First-principles data

When ordered Hf₀.₅Ti₀.₅VO₄ in P1 is calculated with MACE-MPA-0 (machine-learned potential), the shear modulus (Hill average) is 73.03 GPa, the Young's modulus (Hill average) is 190.8 GPa, the highest zone-centre vibration of the computed cell is 733.5 cm⁻¹, the energy of mixing from HfVO4 and TiVO4 in the Pc structure is 6.280 meV/atom, the Poisson's ratio (Hill average) is 0.306 and the longitudinal speed of sound in a polycrystal is 6.745 km/s.

When Tl₃AlGa₂Se₅Te in Cm is calculated with SevenNet-0+D3(BJ) (machine-learned potential), the shear modulus (Hill average) is 11.01 GPa, the Young's modulus (Hill average) is 29.44 GPa, the highest zone-centre vibration of the computed cell is 378.1 cm⁻¹, the energy of mixing from Tl3Ga3Se5Te and Tl3Al3Se5Te in the Cm structure is -4.699 meV/atom and the Poisson's ratio (Hill average) is 0.337.

We ran PET-MAD-S 1.6 (machine-learned potential) on ordered Ga₀.₂₅Al₀.₇₅P₀.₂₅Sb₀.₂₅As₀.₅ in Amm2 and found that its shear modulus (Hill average) is 37.17 GPa, its Young's modulus (Hill average) is 93.68 GPa, its highest zone-centre vibration of the computed cell is 383.9 cm⁻¹ and its energy of mixing from GaAl3PSb3 and GaAl3PAs3 in the Amm2 structure is 15.82 meV/atom.

When Ga₃AlIn₂N₆ in P31m is calculated with SevenNet-l3i5 (machine-learned potential), the shear modulus (Hill average) is 76.05 GPa, the Young's modulus (Hill average) is 196.3 GPa, the highest zone-centre vibration of the computed cell is 694.9 cm⁻¹, the energy of mixing from GaAlN2 and GaInN2 in the P3m1 structure is -8.562 meV/atom, the Poisson's ratio (Hill average) is 0.291 and the Vickers hardness (empirical estimate) is 11.48 GPa.

When ordered In₀.₆Ga₀.₂Al₀.₂P in R3m is calculated with SevenNet-0 (machine-learned potential), the shear modulus (Hill average) is 27.87 GPa, the Young's modulus (Hill average) is 72.89 GPa, the elastic constant C11 is 103.1 GPa, the elastic constant C12 is 44.77 GPa, the elastic constant C13 is 41.49 GPa and the elastic constant C33 is 106.7 GPa.

We ran SevenNet-0 (machine-learned potential) on InGa3Al2As2N4 in Cm and found that its shear modulus (Hill average) is 28.83 GPa, its Young's modulus (Hill average) is 77.21 GPa, its highest zone-centre vibration of the computed cell is 599.7 cm⁻¹ and its energy of mixing from InGa3Al2N6 and InGa3Al2As6 in the Cm structure is 284.0 meV/atom.

We ran PBEsol+D3 on SnZnSe₂ in R3m and found that its shear modulus (Hill average) is 15.94 GPa, its Young's modulus (Hill average) is 42.11 GPa, its elastic constant C11 is 71.21 GPa, its elastic constant C12 is 27.62 GPa and its elastic constant C13 is 23.06 GPa.

When Al4AsP3 in P-43m is calculated with PET-MAD-S 1.6+D3(BJ) (machine-learned potential), the shear modulus (Hill average) is 45.49 GPa, the Young's modulus (Hill average) is 114.5 GPa, the highest zone-centre vibration of the computed cell is 429.5 cm⁻¹, the energy of mixing from AlP and AlAs in the F-43m structure is 5.421 meV/atom, the Poisson's ratio (Hill average) is 0.258 and the Vickers hardness (empirical estimate) is 6.869 GPa.

We ran PET-OMat-S (machine-learned potential) on AuCuSnBi in P3m1 and found that its shear modulus (Hill average) is 15.51 GPa, its Young's modulus (Hill average) is 43.31 GPa, its elastic constant C11 is 87.02 GPa, its elastic constant C12 is 64.34 GPa, its elastic constant C13 is 54.11 GPa and its elastic constant C33 is 107.5 GPa.

We ran PET-OMat-S+D3(BJ) (machine-learned potential) on Sb4Se3STe2 in Pm and found that its shear modulus (Hill average) is 16.20 GPa, its Young's modulus (Hill average) is 41.63 GPa, its highest zone-centre vibration of the computed cell is 194.4 cm⁻¹, its energy of mixing from Sb2Se2Te and Sb2S2Te in the R3m structure is 1.515 meV/atom and its Poisson's ratio (Hill average) is 0.285.

We ran PET-OMat-S (machine-learned potential) on ordered In₀.₈Ga₀.₂Sb₀.₂As₀.₈ in Imm2 and found that its shear modulus (Hill average) is 25.82 GPa, its Young's modulus (Hill average) is 65.52 GPa, its highest zone-centre vibration of the computed cell is 226.8 cm⁻¹, its energy of mixing from In4GaSb5 and In4GaAs5 in the Imm2 structure is 0.441 meV/atom, its Poisson's ratio (Hill average) is 0.269 and its Vickers hardness (empirical estimate) is 3.899 GPa.

When CdHg5Se3S3 in Pm is calculated with Stillinger-Weber (force field), the shear modulus (Hill average) is 23.38 GPa, the Young's modulus (Hill average) is 61.94 GPa, the highest zone-centre vibration of the computed cell is 345.8 cm⁻¹ and the energy of mixing from CdHg5S6 and CdHg5Se6 in the Pm structure is 3.824 meV/atom.